DFT results

According to r2SCAN+D3(BJ), C$_5$FeO$_5$ (C2/c, no. 15) (pressure: 1 GPa) (remark: doubtful) has a hole conductivity effective mass (directional harmonic mean) of 5.737 mₑ.

According to DFT (PBEsol), Ca$_2$HgO$_2$Br$_2$ (C2/m, no. 12) has a hole conductivity effective mass (directional harmonic mean) of 1.096 mₑ.